DFT results

[PBEsol] Al5P2As2Sb (R3m) (remark: doubtful: the gap is so narrow that the bands may be inverted): mean electron effective mass = 0.32 m_e